Crystal, Symmetry, Case, Functional, Remark, Result
(101) face of alpha-cristobalite SiO2 carrying 4.9 hydroxyls per square nanometre as single silanols, -, "N atom (in C6H19AlN3; bonded to 2 C and Al; accepting an H bond from O) of reacted Al(NMe2)3 (turned into C6H19AlN3 (with H from the slab, on O)), coverage 0.61 × 10¹⁴ cm⁻²", r2SCAN+rVV10, other products may be lower, internuclear distance of the nitrogen-carbon bond 1.46 Å; internuclear distance of the nitrogen-aluminum bond 1.86 Å; acceptor···H separation in the H bond accepted from O–H 1.54 Å; z coordinate relative to the highest non-hydrogen atom of the slab without adsorbate 1.7 Å
bare AlN(10-10), -, "etch step *NH + HCl(g) → Cl (on 1 Al) + *NH-H (HCl splitting its H-Cl bond; once the site has reacted with 1 HCl), 0.93 nm² cell", r2SCAN+rVV10, not checked against measurements, E_ads of the reactant (negative if bound) -0.61 eV; product energy relative to the separated reactants -2.32 eV
diamond cubic Si, Fd-3m, "interstitial Al, charge +2, spin 1/2, about Td symmetry, nucleus: Si with 4 Si at 2.36 to 2.43 Å and 1 Al at 2.48 Å, 2.48 Å from the atom with the most spin, mean of 4 alike", PBEsol on HSE06 geometries, another electronic state than HSE06's; not a gapped ground state in this method; the isotropic part lacks core polarization, ²⁹Si a_iso 0.29 MHz; silicon-29 dipolar hyperfine coupling constant (A∥ − A_iso)/2 -0.12 MHz
the aqueous cleavage of the Ge-Si bond of GeH2(SiH3)-SiH3 (a cluster model of SiGe) by HF2⁻, -, "3 further explicit waters, etchant at 1 mol/L, direct path with no adduct", ωB97M-V/C-PCM//B3LYP-D4, this method missed its lab check, "free energy of the pre-reaction complex with respect to the isolated reactants at 25 °C 34.0 kJ/mol; ΔGTS vs. isolated reactants (Ge–F formation + Ge–Si scission + H transfer, T = 25 °C) 167.9 kJ/mol; Gibbs free energy of the product complex relative to the separated reactants at 25 °C 25.2 kJ/mol"
hexagonal ruthenium metal, "P63/mmc, No. 194", "Ir replacing Ru at the I1 fault, (0001) plane,", PBEsol on r2SCAN geometries, not checked against measurements, "ΔE_seg (site adjacent to the fault plane, nearest position, negative = segregation favored) -0.079 eV"
2H-tungsten disulphide, "P63/mmc, No. 194", "Si interstitial (Si_i), at the chemical-potential limit giving the lowest formation energy, Δμ(Si) = -0.17 eV (elemental reference)", r2SCAN+rVV10 with HSE06 band edges, a lower state may be missing; not checked against measurements, defect formation energy at the valence band maximum (q = +2) 2.64 eV; defect formation energy at the valence band maximum (q = +1) 3.48 eV; defect formation energy at the valence band maximum (q = -1) 5.79 eV; defect formation energy at the valence band maximum (q = -2) 6.63 eV
acetylacetone (enol) adsorbed on amorphous Al2O3 with 7.2 OH per nm², -, 0.90 intact molecules per nm², rev-vdW-DF2//r2SCAN+rVV10, "not checked against measurements; one small patch, and a learned potential made the glass; the surface is metastable, as it has a lower form", ΔE_ads (negative means binding) -1.27 eV
4H-silicon carbide, "P63mc, No. 186", "F–As defect pair (F_C–As_Si), minimum-energy configuration at every charge state", HSE06, not checked against measurements, "defect relaxation volume for q = 0 8.8 Å³; strain derivative of the formation energy in charge state 0 under tensile biaxial strain in the (001) plane -40 meV/%; strain sensitivity of the defect formation energy under [100] uniaxial tensile stress, signed minimum over orientations (q = 0) -93 meV/%; highest slope of formation energy vs. tensile strain among defect orientations, uniaxial stress along [100], charge 0 121 meV/%"
gaseous AlBr3(SMe2), -, name: tribromo(dimethyl sulfide)aluminium, CCSD(T)//ωB97X-D3(BJ), not checked against measurements, ionisation energy (vertical) 10.11 eV; adiabatic ionisation potential (AIP) 9.51 eV; EA_ad (anion is a loosely bound fragment complex) 1.27 eV; anion vertical detachment energy (anion consists of loosely bound fragments) 5.00 eV
melt-quenched amorphous InGaZnO4 (quench rate 270 K/ps), -, "Zn atom (bonded to 4 O; 3.62 Å from the defect) at an O vacancy (charge +2; the missing O was bonded to 2 In and 1 Zn; nearest metals Zn at 2.0 Å, In at 2.0 Å, In at 2.6 Å, Ga at 3.1 Å and Ga at 3.2 Å)", r2SCAN, such values missed their lab check; a learned potential made the glass, ⁶⁷Zn quadrupolar coupling constant C_Q 26.3 MHz; EFG asymmetry parameter η 0.23
H-terminated Ge(110), -, "reaction SnH4(g) + H* → SnH3* + H2(g) (exchange with a surface group; the two bonds swap partners) at a surface Ge atom, 1.36 nm² slab cell", HSE06-D3(BJ)//r2SCAN+rVV10, not checked against measurements, "reactant adsorption energy (negative if bound) -0.27 eV; reaction energy ΔE, separated reactants → separated products, at the most favorable site found -0.74 eV"
clean (111) surface of copper, -, "Se atom (bonded to 2 H, and to Cu of the surface) of intact adsorbed H2Se, coverage 1.14 × 10¹⁴ cm⁻²", PBEsol ΔSCF on r2SCAN+rVV10 geometries, "its lab check passed, but had no case like this; its calibration, in a metal, may not carry over", selenium 3d5/2 electron binding energy below the Fermi level after calibration against a single experimental peak 55.93 eV
hexagonal NbAu2, "P6/mmm, No. 191", r2SCAN-optimized geometry, r2SCAN + Boltzmann transport with a constant relaxation time, this method missed its lab check on Hall coefficients for a constant mean free path; the lattice has imaginary phonons at 295 K in one or more functionals; a component's sign depends on the scattering that is assumed; so anisotropic that a polycrystal's value can lie far from the mean, "295 K ordinary Hall coeff. (low field, B along a, − for electrons, + for holes) 0.564 ×10⁻¹⁰ m³/C; ordinary weak-field Hall coefficient at 295 K with the field along the c axis (negative for electron-like carriers) 18.1 ×10⁻¹⁰ m³/C; low-field ordinary Hall constant at 295 K, averaged over field directions (positive if hole-like) 6.41 ×10⁻¹⁰ m³/C"
"amorphous multicomponent oxide with In, Ga and Zn cations in a mole ratio of 4:1:1", -, "Ga atom (neighbours O at 1.83, 1.84, 1.84 and 1.89 Å; nearest metal Zn at 2.98 Å; 2.34 Å from the defect) at interstitial H (charge 0; as H on metal; nearest metals Zn at 1.8 Å, Zn at 2.3 Å, Zn at 2.3 Å, Ga at 2.3 Å and Ga at 2.5 Å)", HSE06 on r2SCAN geometries, a learned potential made the glass; the structure isn't a minimum in HSE06; this method's Ga and In couplings were 30 to 70% too small in two measured radicals; the isotropic part lacks core polarization; this form is never the stable one in HSE06, "⁶⁹Ga Fermi-contact hyperfine constant -50.5 MHz; principal hyperfine parameter Aii(⁶⁹Ga), smallest by absolute value -48.3 MHz; intermediate-magnitude principal value of the ⁶⁹Ga hyperfine tensor -51.0 MHz; ⁶⁹Ga hyperfine tensor eigenvalue of greatest magnitude -52.2 MHz"
interstitial O in amorphous In-Ga-Zn oxide (In:Ga:Zn = 2:3:1), -, "at a site where it rests at charge 0 as a peroxide ion, with O bonded to In at 2.13 Å, In at 2.19 Å, and O bonded to Ga at 2.00 Å, Zn at 2.01 Å", HISS, "a learned potential made the glass; not checked against measurements, and a related check on crystals missed; one site in one model", E_CBM - E(2-/0) 1.20 eV; E(2-/0) - E_VBM 2.42 eV
gaseous W(CO)2(PH3), -, name: dicarbonyl(phosphine)tungsten, ωB97M-V//ωB97X-D3(BJ), -, W 6s character of the added electron's orbital in the geometry-optimised anion 48 %; W 5d character of the added electron's orbital in the geometry-optimised anion 11 %; C 2s character of the added electron's orbital in the geometry-optimised anion 6 %; C 2p character of the added electron's orbital in the geometry-optimised anion 4 %; weight of the relaxed anion's excess-electron orbital outside the span of the occupied free-atom shells 24 %; √⟨r²⟩ of the excess-electron orbital at the anion's equilibrium structure 2.2 Å
amorphous TiO2 with 4.1 OH per nm², -, "tetrakis(dimethylamido)hafnium adsorbed on a full inhibitor layer of acetylacetone (enol) (bound by Hacac + OH* → C5H7O2* + H2O; 2.0 per nm²), 1.46 nm² cell, gas at 10 Pa", transition-state theory on HSE06-D3(BJ)//r2SCAN+rVV10, not checked against measurements; one patch of a glass that a learned potential made; with estimated vibrations, "lg θeq for molecular adsorption at 250 °C, with no reactions considered -8.9"
baddeleyite-type hafnium dioxide, -, Mn interstitial (Mn_i), DD-RSH-CAM, a lower state may be missing; less sure for a partly filled d or f shell; a charge may not be stable; the carriers may be the host's own; this method missed its lab check, E(3+/4+) - E_VBM 0.14 eV; E_CBM - E(3+/4+) 6.64 eV
the reaction CH3CH2CH2CH3* → CH3CH2CH2CH2* + H* on Ru/Si-terminated CsCl-type RuSi(110), -, -, RPBE//rev-vdW-DF2, not checked against measurements, "energy change of the surface reaction, each species adsorbed on its own 0.81 eV"
Bi adatom on free-standing 1L 1H-MoTe2 with one V_Mo point defect, -, at its adsorption site, r2SCAN+rVV10, -, "Bi Bader charge 0.45 e; Hirshfeld spin population of Bi, N↑ − N↓ 0.01 μ_B; total magnetization 1 μ_B; d_min(Bi–Te) 2.83 Å"
C15 LaPt2, "Fd-3m, No. 227", r2SCAN-optimized geometry, LAK + Boltzmann transport with a constant mean free path, not checked against measurements, "[ρ(B) − ρ(0)]/ρ(0) (orbital, B ⊥ J, mean of three axes, Bλ = 100 T nm) 1.6 %; [ρ(B) − ρ(0)]/ρ(0) (orbital, B ⊥ J, mean of three axes, Bλ = 1000 T nm) 60 %; orbital Δρ∥/ρ0 averaged over three axes at Bℓ = 100 T·nm 0.61 %; orbital Δρ∥/ρ0 averaged over three axes at Bℓ = 1000 T·nm 13 %"
surface reaction CH3CH2C_ads → CH3CHC_ads + H_ads on single-crystal Ni(111), -, -, harmonic transition-state theory on rev-vdW-DF2, this method missed its lab check on barriers, "log10 of the forward rate constant in s⁻¹ at 200 °C 5.6; log10 of the forward rate constant in s⁻¹ at 300 °C 6.9; log10 of the forward rate constant in s⁻¹ at 400 °C 7.8; log10 kb (s⁻¹ per site, unit coverages) at 300 °C 7.0"
Co substituting for Ni at the Σ3 (112)[1-10] symmetric tilt grain boundary in NiAl with the CsCl structure, -, 1 solute atom per 0.80 nm², r2SCAN, not checked against measurements, "E_seg,min (from a substitutional site in bulk NiAl, negative if bound) -0.04 eV"
O vacancy in the near-interface region of crystalline monoclinic HfO2(001) on amorphous SiO2, -, "2.2 Å into the amorphous SiO2 from interface 1, total charge 0, reaction: among the atoms of Si-Si + a free H atom, a step that breaks Si-Si and Si-O and forms Si-H", HISS, one path at one site in one model; not checked against measurements, "reaction energy, ΔE -1.26 eV"
the reaction Al(iPr-amd)(C2H5)* → Al(iPr-amd)* + C2H5* on Al/Co-terminated CoAl(110), -, "iPr-amd: N,N'-diisopropylacetamidinate", rev-vdW-DF2, this method puts whole depositions too far uphill, "energy change of the surface reaction, each species adsorbed on its own -0.42 eV"
the gas-phase dissociative electron attachment e⁻ + MnBr(CO) → Mn(CO)⁻ + Br, -, -, ωB97M-V//ωB97X-D3(BJ), not checked against measurements; spin-contaminated, minimum energy thermochemically required for the reaction at 0 K 3.11 eV
gaseous nitrogen (N2), -, "N atom (bonded to N; one of 2 alike), isolated molecule", HSE06 ΔSCF on r2SCAN+rVV10 geometries, -, "N 1s BE (vs. E_vac, one-point calibration to experiment) 409.95 eV; XPS chemical shift of N 1s vs. N bonded to 3 H in NH3(g) 4.43 eV"
amorphous Ga-Zn oxide (Ga:Zn = 1:1), -, "Zn atom (bonded to 4 O; 2.57 Å from the defect) at interstitial H (charge +1; as a hydroxyl; nearest metals Ga at 2.4 Å, Ga at 2.6 Å, Zn at 2.6 Å, Zn at 2.6 Å and Zn at 2.6 Å)", r2SCAN, such values missed their lab check; a learned potential made the glass; includes a lasting rearrangement of the glass, ⁶⁷Zn quadrupolar coupling constant C_Q 30.0 MHz; EFG asymmetry parameter η 0.18
"F-covered TiN(100) at a coverage of 8.4 F atoms/nm², starting from the clean surface", -, "reaction F(g) → F(surface), lateral cell area of 0.71 nm²", r2SCAN+rVV10, not checked against measurements, average reaction energy from zero to this coverage -5.25 eV
Mo(CO)6 adsorbate on the clean (110) surface of tungsten, -, 0.88 intact molecules per nm², r2SCAN+rVV10, "at best metastable, as a reacted form is lower in r2SCAN+rVV10", "q_ads (Bader, net) -3.40 e; change in surface work function due to the adsorbate -0.09 eV"
"ZrF4 (β polymorph), (100) surface", -, "ligand transfer F* + AlH(CH3)2 → H* + AlF(CH3)2, which hands H to a top Zr atom (originally bonded to 6 F), lateral cell area of 1.54 nm²", r2SCAN+rVV10, -, "r(H-Zr) at the TS, bond formed 1.89 Å; r(Al-F) at the TS, bond formed 1.77 Å; interatomic Al-H distance in the activated complex (bond cleaved by the reaction) 2.46 Å; interatomic F-Zr distance in the activated complex (bond cleaved by the reaction) 2.15 Å; lower bound on the imaginary frequency of the first-order saddle point 149 1/cm"
cubic Al3Lu, "Pm-3m, No. 221", "Lu interstitial (Lu_i), in an interstitial hole (non-split), lowest formation energy among the sites found", r2SCAN + dilute-defect thermodynamics, not checked against measurements, apparent activation energy of defect formation at 300 °C in the perfectly stoichiometric compound 3.81 eV; effective formation energy at 300 °C with 0.2 at.% excess Al 5.12 eV; effective formation energy at 300 °C with 0.2 at.% excess Lu 2.13 eV